Calculations on La2Cu4InSn3 [P-4m2] with r2SCAN yield a N(EF) including spin-orbit coupling of 0.38 per eV per atom. Calculations on monoclinic CuFe₃P₄O₁₆ [Pm, monoclinic] with r2SCAN+U yield a 300 K effective density of valence-band states NV of 5.3e+20 cm^-3, a splitting between the top valence band and the next same-spin band of 0.01 eV and an absolute energy difference between the majority- and minority-spin VBMs of 0.05 eV. With r2SCAN, we obtain for rhombohedral AgPd₈Y₃ [R3m, rhombohedral] a DOS(EF) of 0.49 per eV per atom. With r2SCAN, we obtain for orthorhombic MgCaSiO₄ [Pnma, orthorhombic] an electron effective mass along a of 0.43 m₀, a me* along c of 0.44 m₀ and an effective mass of electrons along the crystallographic b axis of 0.45 m₀.